1. OH-terminated anatase TiO2(001) (4.7 terminal OH nm⁻²), surface Ti atom (bonded to 5 O, and to N of the adsorbate; 1.4 Å below the adsorbate-free surface's top heavy atom) beside reacted Hf(NMe2)4 (turned into C8H25HfN4 (with H from the slab, on O and Ti)), coverage = 0.78/nm2: r²SCAN ΔSCF on r²SCAN+rVV10 geometries (remark: its lab check passed, but had no case like this; the real surface's full reconstruction is left out; its calibration, in a metal, may not carry over; other products may be lower; less sure, as electrons probably drifted into a level that the hole pulls down; less sure for a transition metal in a compound) core-level Ti 2p3/2 binding energy (from the vacuum level of the adsorbate-free surface, calibrated to one measured line) 463.03 eV
2. Al2O3 on cation-terminated In0.5Ga0.5As(001), Ga atom (bonded to 2 O at 1.90 to 1.93 Å and 2 As at 2.42 to 2.47 Å; 1.0 Å into the In0.5Ga0.5As from the interface) in a stack: HSE06 ΔSCF (remark: atoms' shifts narrowly missed their lab check; one small model of the interface; the alloy is an ordered stand-in) core-level Ga 2p binding-energy shift (relative to the mean line inside the In0.5Ga0.5As) 0.20 eV
3. the aqueous oxidation of the Ge-H bond of Ge(SiH3)3-H (a cluster model of SiGe) by peracetic acid, 3 further explicit waters, etchant at 1 mol/L, one-step oxidation: ωB97M-V/C-PCM//B3LYP-D4 (remark: this method missed its lab check; the change with temperature is unreliable; B3LYP-D4 and ωB97M-V disagree, so the saddle may be misplaced; probably too high, as this functional overestimates saddles with a long O-O bond; ωB97M-V's barriers for Ge and SiGe are far above those from measured etch rates) log10 of the Eyring rate per bond in s⁻¹ (80 °C, 1 mol/L of etchant) -9.0
4. monoclinic Ga1 In1 O4 Zn1 (P2/m), defect pair of Li at the Zn position and N at the O position (LiZn–NO), Ga and Zn ordered in rows, charge +1, spin 1/2, on the O site with 2 Ga and 2 Zn at a mean 2.03 Å, about C1 symmetry, nucleus: Li with 4 O at 1.85 to 2.05 Å, part of the defect, 3.1 Å from the atom with the most spin: PBEsol on HSE06 geometries (remark: this charge is never the stable one) isotropic ⁷Li hyperfine coupling a -0.08 MHz, axial ⁷Li hyperfine coupling b (A∥ = a + 2b) 0.57 MHz, quadrupole coupling eQVzz/h of ⁷Li -0.10 MHz, net spin on the atom (in its Voronoi cell) 0.000 electrons
5. single gas-phase pair of neutral Kr and Ag atoms, lowest-lying state found, measured from the free-atom dissociation limit: scalar-relativistic CCSD(T) (remark: not checked against measurements) interaction energy (3 Å apart) 0.091 eV
6. gas-phase reaction Rh(acac)(cod) → Rh(acac) + cod, acac: acetylacetonato, cod: 1,5-cyclooctadiene: a collision-limit estimate on CCSD(T)//PBE0-D3(BJ) (remark: not checked against measurements; a ground state's spin is unsure) log10 of an upper bound on the high-pressure rate constant in s⁻¹ (200 °C) -23.0, log10 of an upper bound on the high-pressure rate constant in s⁻¹ (300 °C) -15.4, log10 of an upper bound on the high-pressure rate constant in s⁻¹ (400 °C) -10.0
7. initially bare bixbyite In2O3(111), after replacing 1.7 O per nm² by 2 Cl each, removal of one surface atom as InCl3(g), 1.78 nm² cell: RPBE//r²SCAN+rVV10 (remark: not checked against measurements; an upper bound) removal energy (at the easiest site found, with any ligands taken from the surface) 3.10 eV
8. transition state of the gas-phase protolysis Ru(C2H5)Cp(CO)2 + HI → Ru(C2H5)I(CO)2 + CpH, on the S = 0 spin surface: ωB97X-D3(BJ) Ru-C distance (breaking bond) 2.27 Å, Ru-C Mayer bond order (breaking bond) 1.71, H-I distance (breaking bond) 2.20 Å, H-I Mayer bond order (breaking bond) 0.39, Ru-I distance (forming bond) 3.75 Å, Ru-I Mayer bond order (forming bond) 0.14